Simulation summary

When gold at the molybdenum position (Au$_{Mo}$) in MoC [P$\bar{6}$m2] (rich limits set by the pure elements or spontaneous vacancies, ignoring other compounds) is calculated with RPBE on r²SCAN geometries (remark: not checked against measurements), the Au impurity formation energy in the Mo-rich limit, referenced to bulk Au is 4.81 eV and the Au impurity formation energy in the C-rich limit, referenced to bulk Au is 4.45 eV.
We ran RPBE on r²SCAN geometries on gallium at the aluminum position (Ga$_{Al}$) in AuAl$_2$ [Fm$\bar{3}$m] (remark: not checked against measurements) and found that its heat of solution of gallium (references: bulk Ga and bulk Al) is 0.35 eV.
When substitutional lithium (Li$_{Os}$) in Os [P6$_3$/mmc] is calculated with PBEsol on r²SCAN geometries (remark: not checked against measurements), the Li defect formation energy (reference: elemental bulk Li) is 1.40 eV.
We ran PBEsol on r²SCAN geometries on substitutional lithium (Li$_{Re}$) in Re [P6$_3$/mmc] (remark: not checked against measurements) and found that its Li defect formation energy (reference: elemental bulk Li) is 1.63 eV.